First-principles data

Lu₃TaO₇ (space group #62); r²SCAN; heat of formation: -3.65 eV/atom